## (10-10) face of AlN whose topmost Al atoms each carry one NH2 and whose topmost N atoms each carry one H, band of the N-H stretch of hydrogen-bonded NH bonded to three Al (one mode per cell) at the reacting site after the step N-H* + SiMe3(NMe2) → N-SiMe3* + HNMe2, cell area 0.9 nm²
r²SCAN+rVV10 results
remark: the product may have lower forms
ω_harm: 3225 cm^-1
harmonic wavenumber with deuterium substituted for hydrogen: 2355 cm^-1

## thermal (plasma-free) ALD of Mo on Mo(110), Mo(C6H6)2 + HCOOH chemistry, doses: 10 Pa for 2 s then 100 Pa for 10 s, with 5 s purges
a mean-field microkinetic model on optB88-vdW//rev-vdW-DF2 (worse than guessing on published processes) results
remark: this model missed its lab check; the model has no sink for the precursor's carbon, so any that stays limits growth; saturation is unsure, as dense layers rebuild the surface; no growth of Mo, with solid C favoured; that may be false, as this functional puts deposition too far uphill; the precursor alone deposits more if its residues can form a compound; a gap in growth may be false, as a full layer can jam in the model
net Mo atom uptake per ALD cycle at 400 °C: 0.00 atoms/nm²

## Si0.5Ge0.5(100)-2×1 with one Cl saturating the dangling bond of each dimer atom, etch step (*Si)GeCl3 → *SiCl + GeCl2(g) (GeCl2 leaving; once the site has reacted with 2 HCl), before its 2.16 and 2.45 Å bonds break, the reacting Ge has bonded neighbors Cl at 2.15, 2.16, 2.16 Å and Si at 2.45 Å, simulation cell area 1.22 nm²
rev-vdW-DF2//r²SCAN+rVV10 results
remark: r2SCAN+rVV10 missed its lab check on barriers; includes the strain of a crowded layer; may include the relief of strain in an etched pit; one random arrangement of the alloy
ΔE‡_rev (adsorbed products → TS): 1.00 eV

## interstitial F at the (110) twin boundary in MnP-type NiSi, 1.47 solute atoms per nm²
DFT-r2SCAN results
shortest F-Si contact: 1.66 Å
shortest F-Ni contact: 2.41 Å
q_Bader(F solute): -0.94 e
expansion normal to the boundary relative to the clean boundary: 0.22 Å

## Pca21-phase Hf0.5Zr0.5O2 doped with 3.12% Gd and 3.12% Ga (cation-site basis) and containing 1.56% compensating O vacancies (O-site basis), at zero stress, single quasirandom Hf15Zr15GdGaO63 supercell without domain walls, tensor axes: 1 long axis, 3 along P (P = 0 in fluorite)
DFT-HSE06 results
remark: not checked against measurements
stiffness matrix element C11: 331 GPa
stiffness matrix element C22: 402 GPa
stiffness matrix element C33: 399 GPa
stiffness matrix element C23: 132 GPa
stiffness matrix element C13: 99 GPa
stiffness matrix element C12: 134 GPa

## θ-CuAl2 (101)[010] STGB containing Ni substituted for Cu, 4.34 solutes per nm² of boundary
r²SCAN + Landauer transport results
remark: this method missed its lab check on pure metals' clean boundaries; a lower structure of the clean boundary exists; may not be converged
excess specific resistance relative to the clean boundary: 0.087 fΩ m²
areal resistance: 0.755 fΩ m²
⟨R⟩, average electron reflection probability: 42.5 %
Landauer conductance per unit area: 0.5621 ×10¹⁵ S/m²

## H2PO4⁻ attack on Zn(OH)(H2O)2–OZn(OH)(H2O)2 with Zn–O bond rupture in water (molecular model of indium, gallium, zinc or tin oxides such as IGZO or ITO), explicit solvation by 3 further H2O, 1 mol dm⁻³ etchant, mechanism in which the metal first coordinates the new ligand
PBE0-D3(BJ)/SMD//B3LYP-D4 results
remark: this method missed its lab check; no saddle was found, so a constrained structure stands in for it; includes the metal's uptake of water; the metal may hold too few waters; forms with a further bridge, which can be much lower, were left out
Gibbs free energy change ΔG on going from the separated reactants to the second TS (Zn–O bond formation) at 25 °C: -20.8 kJ/mol

## the reaction Rh(acac)(cod)* → Rh(cyclo[CH2CH2CHCHCH2CHCHCH])(acac)* + H* on Rh(111) precovered with 10.2 Si per nm², 1.57 nm² cell, acac: acetylacetonate, cod: 1,5-cyclooctadiene
harmonic transition-state theory on rev-vdW-DF2 results
remark: this method missed its lab check on clean surfaces' barriers; the barrier may be far too high, as the path may not begin at the reactant's lowest pose; the surface itself rearranges; only an estimate, as no saddle converged; may be too fast, as any rise to the separated fragments isn't counted
log10 of the reaction probability per incident gas molecule at 300 °C: 0.0

## Ni diffusion within the Σ5 symmetric tilt grain boundary with (210) boundary plane and [001] tilt axis in fcc Ag
DFT-PBEsol results
remark: the same calculation in r2SCAN missed its lab check
Em(Ni_Ag–V_Ag) along [001]: 0.98 eV
Em(Ni_Ag–V_Ag) along [1-20]: 1.05 eV

## InGaZnO4 (amorphous, quench rate = 270 K/ps), O atom (bonded to 2 In, 1 Ga and 1 Zn; to 1 In, 1 Ga and 1 Zn without the defect; 3.81 Å from the defect) at an O vacancy (charge 0; the missing O was bonded to 1 In, 1 Ga and 2 Zn; nearest metals In at 1.6 Å, Zn at 1.8 Å, Ga at 2.3 Å, Zn at 2.8 Å and Ga at 3.4 Å)
LAK on r²SCAN geometries results
remark: such values missed their lab check; a learned potential made the glass
C_Q(¹⁷O): -3.02 MHz

## H-decorated O vacancy near the interface of amorphous Al2O3 on amorphous InGa3Zn2O8, d_int = 4.9 Å (in a-InGa3Zn2O8, from interface #1)
DFT-r2SCAN results
remark: one site in one model; a lower structure may be missing; the passivant doesn't stay bonded at the defect; includes a wider rearrangement of the stack; its depth differs with its charge; not checked against measurements
energy to release H to an interstitial site 5.5 Å into amorphous InGa3Zn2O8, Fermi level at the VBM of amorphous InGa3Zn2O8: 0.00 eV
binding energy relative to interstitial H 5.5 Å into amorphous InGa3Zn2O8, bound positive, midgap Fermi level of amorphous InGa3Zn2O8: 0.00 eV
Eb (positive if bound) vs. interstitial H 5.5 Å into amorphous InGa3Zn2O8, EF at the conduction band minimum of amorphous InGa3Zn2O8: 0.00 eV

## Ta (Im-3m), free-standing 0.79 nm diameter [100] nanowire, 9 atoms per repeat, 300 K, current along the wire
RPBE on rescaled r²SCAN geometries results
remark: not checked against measurements; functionals differ widely on its moments; its moments gain little, and may vanish with more k-points
conductance in the ballistic limit: 11.8 G₀
area-specific ballistic conductance G_bal/A: 1.82 ×10¹⁵ S/m²
(G_bal/A)/(G_bal/A)_bulk: 1.04
fraction of bulk conductivity at the same constant scattering time: 0.811